Calculated properties

- Hg3As4O12Br2 (P-1): HSE06 calculated band-gap energy 2.61 eV
- stannite HgCu2SiTe4: r2SCAN+rVV10 crystal density 6.53 g/cm3, energy relative to competing phases 0 meV/atom, E_coh 3.11 eV atom⁻¹; vs lab value: density = 6.5416 g/cm³ (tetragonal, calculated from X-ray cell)
- SrMn2SiAs (I4mm): r2SCAN bulk modulus 53 GPa
- Mn2Au3Si (P21/m): r2SCAN crystal density 11.71 g/cm3, energy relative to competing phases 51 meV/atom, E_coh 3.80 eV atom⁻¹, density of states at the Fermi energy 0.29 per eV per atom
- Al2Co2S5 (P3m1): r2SCAN+rVV10 crystal density 3.32 g/cm3, energy relative to competing phases 94 meV/atom, E_coh 4.49 eV atom⁻¹, density of states at the Fermi energy 0.09 per eV per atom
- HfC2O5 (P1): r2SCAN+rVV10 calculated Eg^dir 0.93 eV
- VPbCsSe4 (P212121): HSE06 calculated band-gap energy 1.70 eV
- Fe4MnCaO8 (F-43m), transition: Curie: HSE06 fit to orders, Monte Carlo Curie temperature from HSE06 energy mapping 256 K
- NbPdAgO4 (Ama2): r2SCAN calculated band-gap energy 1.27 eV
- Cu2RuCa3 (P21/m): r2SCAN volume per atom 25.2 A^3/atom
- CuPt2ScO6 (P2): r2SCAN volume per atom 11.2 A^3/atom
- Al4Y2Sr6O15 (C2): the RPA on formation and cohesion (on r2SCAN's orbitals) E_coh (RPA) 5.90 eV atom⁻¹, ΔEf^RPA -3.40 eV atom⁻¹
- CoMg2 (Fm-3m): r2SCAN volume per atom 21.1 A^3/atom
- MnNbP2O6 (P1): r2SCAN+U+rVV10 volume per atom 12.3 A^3/atom
- Cu2Cd2SnSe5 (C2), no spin: r2SCAN+rVV10 calculated band-gap energy 0.00 eV
- CoBiGeO5 (Pbam): r2SCAN+U+rVV10 volume per atom 11.3 A^3/atom
- SiTeO5 (P21): r2SCAN+rVV10 crystal density 4.35 g/cm3, energy relative to competing phases 26 meV/atom, E_coh 4.94 eV atom⁻¹
- Mn5(HAsO4)2(AsO4)2·4H2O (C2/c), (100) face: r2SCAN+U surface formation energy 0.56 J m⁻²
- HfSi2N4 (Pnma): r2SCAN enthalpy of formation -1.43 eV atom⁻¹
- Ba3N10 (C2/m): r2SCAN volume per atom 17.8 A^3/atom
- Sn2ZnV2 (P3m1): r2SCAN crystal density 6.97 g/cm3, energy relative to competing phases 44 meV/atom, E_coh 3.54 eV atom⁻¹, density of states at the Fermi energy 0.41 per eV per atom
- W3O5 (Pnma): r2SCAN enthalpy of formation -1.88 eV atom⁻¹
- GaMgCl3 (R-3c): r2SCAN enthalpy of formation -1.55 eV atom⁻¹
- MgAl2SiN4 (Pmn21): r2SCAN+rVV10 elastic shear modulus 122 GPa, Young's modulus 305 GPa
- Mn3CuLa4P3O4Te (P4/nmm): r2SCAN enthalpy of formation -2.19 eV atom⁻¹
- MoNiO3 (R3c): r2SCAN+U largest site-resolved magnetic moment 1.64 μB, magnetic polarization J 0.00 T, energy advantage of parallel spin alignment over the best alternative arrangement -63 meV per magnetic atom
- OsCrSr2O6 (P4/nnc): r2SCAN+U crystal density 7.15 g/cm3, energy relative to competing phases 7 meV/atom
- AlAgCrWVTa (P4mm): r2SCAN enthalpy of formation -0.11 eV atom⁻¹
- NiZr3Sc3Sb2 (P-62m): PBEsol enthalpy of formation -0.62 eV atom⁻¹
- Sn2Ge (R-3m): r2SCAN crystal density 7.00 g/cm3, energy relative to competing phases 240 meV/atom, E_coh 3.23 eV atom⁻¹, density of states at the Fermi energy 0.43 per eV per atom
- rhombohedral boron monosulfide: the RPA on formation and cohesion (on r2SCAN's orbitals) ΔEf^RPA -0.54 eV atom⁻¹, E_coh (RPA) 4.70 eV atom⁻¹
- Ga3Cd2P3Se2 (P63/mmc): r2SCAN+rVV10 volume per atom 23.0 A^3/atom